trigonal SrMg2Cl6 (space group No. 162) was studied in hybrid DFT (HSE06), where its calculated band gap equals 6.92 eV. MgCd3Se4 (space group I-42m) was studied in rev-vdW-DF2, where its calculated band gap equals 0.90 eV. tetragonal CsInSe2 (space group No. 122) was studied in hybrid DFT (HSE06), where its calculated band gap equals 2.26 eV. In the lab, CsInSe2 (phase not stated) shows a band gap of 2.81 eV. Mg2BeP2 (space group P3m1) (start: r²SCAN) was studied in GW (G₀W₀@r²SCAN), where its calculated band gap equals 1.76 eV. orthorhombic Na2BeTe2 (space group No. 72) was studied in hybrid DFT (HSE06), where its calculated band gap equals 2.98 eV. monoclinic Cs2NaAsO4 (space group No. 11) was studied in evGW0, where its calculated band gap equals 7.32 eV. rhombohedral Na2TiMoO6 (space group No. 146) was studied in hybrid DFT (HSE06), where its calculated band gap equals 4.75 eV. Within hybrid DFT (HSE06), Rb2U3O8(IO3)4 (space group P-1) is found to have a calculated band gap of 4.06 eV.